First-principles data

Ag2Au3 (P4/m)
functional: r²SCAN
enthalpy of formation: -0.07 eV/atom

Y3MgIr2 (No. 123)
functional: r²SCAN
density of states at the Fermi energy: 0.48 per eV per atom

TiMnCu4Zn2 (P4/mmm)
functional: r²SCAN
density of states at the Fermi energy: 0.49 per eV per atom

BaAgMgF6 (No. 12)
functional: r²SCAN
⟨μ_spin(Ag)⟩ including induced moments: 1 μ_B

UOCl4 (No. 87)
functional: r2SCAN+rVV10
second-order elastic constant C16: -1.2 GPa

NiPuCl6 (No. 12)
functional: HSE
largest magnitude of the magnetisation integrated over one Pu-centred atomic sphere: 3.92 μ_B
largest magnitude of the magnetisation integrated over one Ni-centred atomic sphere: 1.69 μ_B

moskvinite-(Y) (KNa2YSi6O15)
functional: r2SCAN with spin–orbit coupling
SOC-induced valence-band spin splitting: 0.00 meV
valence-band spin-splitting strength α_v: 0.00 eV Å
conduction-band spin splitting: 0.00 meV
spin-splitting coefficient α_CB: 0.00 eV Å

C20H14Br2 (No. 14)
functional: r2SCAN+rVV10
m_e*: 7.00 m₀

CrTeS4 (No. 10)
functional: HSE
calculated electronic band gap: 0.11 eV

Y3Cu3Al8 (Immm)
functional: r²SCAN
mean atomic volume: 18.1 Å³/atom

TiNF (titanium nitride fluoride) (No. 129)
functional: r²SCAN
effective mass of holes in the a–b plane: 0.40 m₀
hole eff. mass (c direction): 45 m₀

Ca2La3Sb3O14 (No. 166)
functional: r2SCAN shifted to the HSE06 gap
direct absorption edge (α = 1 μm⁻¹): 4.68 eV
calculated E_onset − E_g: 0.39 eV
direct absorption edge (α = 10 μm⁻¹): 5.39 eV
direct absorption coefficient at 589 nm: 0.00 per μm
ideal solar cell efficiency for a 0.5 μm thick absorber with direct absorption only: 0.0 %